DFT results

With DFT (r2SCAN), we obtain for Zr2NiP (No. 11) a density of 6.76 g/cm^3, a formation energy with respect to competing phases of -34 meV per atom, a cohesive energy Ec of 5.93 eV atom⁻¹ and a density of states at the Fermi level of 0.59 per eV per atom.

Calculations on a CaZn2As2(10-11) slab (No. 164) with DFT (r2SCAN) yield an ionisation energy of 4.0 eV.

Calculations on LaGaTe2 (No. 11) with r2SCANh (remark: without LO-TO splitting) yield a highest-frequency Γ mode without LO–TO splitting of 190 cm⁻¹.

Calculations on BaTi2O5 (No. 5) with TASK yield a calculated difference between the minimum direct gap and the fundamental gap with the TASK functional of 0.53 eV.

Calculations on HfSeS (No. 11) (temperature: 300) with r2SCAN+rVV10 yield a lattice thermal conductivity along the most conductive direction at 300 K (BTE, r2SCAN) of 13.29 W/m-K, an isotopically pure average lattice thermal conductivity at 300 K (r2SCAN, BTE) of 9.28 W/m-K, a four-phonon scattering fraction for heat-carrying modes at 300 K from the Boltzmann transport equation with r2SCAN of 7.6 %, a phonon mean free path at 50% cumulative lattice thermal conductivity at 300 K (BTE, r2SCAN) of 66.1 nm, a phononic thermal conductivity κph parallel to the crystallographic a axis at 300 K from the BTE at the r2SCAN level of 12.38 W/m-K and a κL along b at 300 K (r2SCAN, phonon BTE) of 13.29 W/m-K.

Calculations on Nb5GaB2 (No. 140) with DFT (r2SCAN) yield a density of 7.95 g/cm^3, a formation energy with respect to competing phases of 18 meV per atom, a cohesive energy Ec of 6.49 eV atom⁻¹ and a density of states at the Fermi level of 0.48 per eV per atom.

With DFT (r2SCAN), we obtain for FeCo7 (No. 229) a formation energy from the elements of -0.1 eV atom⁻¹.

Calculations on chalcopyrite-type BeSiP2 with AMSET without the carriers' screening of phonons (r2SCAN's bands fitted to HSE06's, with spin-orbit coupling) yield a p-type carrier mobility at 600 K computed with AMSET of 120 cm² V⁻¹ s⁻¹, an AMSET-calculated p-type power factor maximized over carrier concentration at 600 K of 61.9 μW/(cm K²), a Seebeck coefficient calculated with AMSET at 600 K and a hole concentration of 10¹⁹ cm⁻³ of 450 μV/K, a peak p-type ZT at 600 K with an assumed lattice thermal conductivity of 1.59, a second-best-axis μp at 600 K computed with AMSET of 120 cm² V⁻¹ s⁻¹ and a Fröhlich scattering rate for holes in the pristine material at 600 K of 22.9 per ps.

Calculations on ScHfSi2 (No. 38) with DFT (r2SCAN) yield an ωp,min over all directions of 2.73 eV, an intraband plasma frequency maximised over crystal directions of 4.59 eV, an a-axis plasma frequency of 4.59 eV, a b-axis plasma energy ħω_p of 2.73 eV, an ωp,c of 2.94 eV and a root-mean-square band velocity at EF of 4.74 10⁵ m/s.

With DFT (r2SCAN), we obtain for Fe5Pt (No. 65) a mean atomic volume of 13 Å3/atom.

Calculations on NaCaMnO4 (No. 63) with r2SCAN+U yield a largest site-resolved magnetic moment of 1.51 μ_B, a μ_0M_s of 0.00 T and a ferromagnetic stabilization energy relative to the lowest competing magnetic order of -1 meV per magnetic atom.

With DFT (r2SCAN), we obtain for a kesterite Cu2ZnGeS4(101) slab an E_surf of 0.5 J m⁻².

Calculations on lanarkite (Pb2O(SO4)) with r2SCAN, from the elastic constants yield a vL (polycrystal) of 3.05 km/s, a S-wave velocity VS of the polycrystalline aggregate of 1.47 km/s and a Debye characteristic temperature from elastic data of 189 K.

Calculations on La2BiTe (I41/amd) with r2SCAN+rVV10, for the best-conducting or the mean polarisation yield a lowest plasmon energy (best-conducting or mean polarization) of 1.16 eV.

With r2SCAN+rVV10, we obtain for TlI (Fm-3m) a calculated band-gap energy of 2.3 eV. Experimentally, TlI (Cmcm) has a band gap of 2.8 eV.

With r2SCAN, from the optical spectrum, we obtain for Mg3HfPt4 (Pmma) a Drude plasma frequency of 4.77 eV.